DFT results

Within HSE06 on r2SCAN+rVV10 geometries, the antipolar Pbca phase of HfO2 with Ga substituted on 18.8% of the cation sites and 4.69% of the O sites vacant for charge compensation (zero pressure, one Hf26Ga6O61 SQS) (remark: not checked against measurements) is found to have an energy referenced to the polar Pca21 structure of -2.2 meV per formula unit.